First-principles data

Q: What does HSE12s+SOC give for a (11-20)-oriented surface of rhombohedral Zn₄S₃Te in R3m (film thickness 5.9 Å)?
A: The computed band gap E_g is 2.86 eV.

Task: estimate the HSE06 hybrid DFT result for a (1 1 0)-oriented surface of orthorhombic Pd-Zn compound PdZn₅ in Amm2 (film thickness 5.8 Å).
Answer: computed band gap E_g 0.00 eV